At the PBE level, In2AlAsSb2 (P3m1) (biaxial ε_∥ = +1.6%, (0001) plane) shows an average volume per atom of 33 A^3/atom.